Calculated properties

crystal, symmetry, case, theory, remark, top optical phonon [cm-1]
delafossite YCuO₂, R-3m, [11-20]–[1-100] shear strain: +3%, r²SCAN, without LO-TO splitting, 678